{"formula": "bare TiN (100) substrate", "case": "C atom (bonded to 3 F and C) of intact adsorbed CF3COOH, coverage 0.86 × 10¹⁴ cm⁻²", "xc": "RPBE ΔSCF on r2SCAN+rVV10 geometries", "remark": "its lab check passed, but had no case like this; at best metastable, as a reacted form is lower", "core-level C 1s binding energy (from the Fermi level, calibrated to one measured line) [eV]": 292.35}
{"formula": "(2×2)-O_hcp/Ru(0001) at θ_O = 0.25", "case": "C atom (bonded to 2 C and S) of intact adsorbed PhSH, coverage 0.99 × 10¹⁴ cm⁻²", "xc": "PBEsol ΔSCF on r2SCAN+rVV10 geometries", "remark": "its lab check passed, but had no case like this; at best metastable, as a reacted form is lower", "core-level C 1s binding energy (from the Fermi level, calibrated to one measured line) [eV]": 284.78}